[DFT (r2SCAN)] monoclinic C18CuLu10Mn12 (Cm): enthalpy of formation = -0.3 eV per atom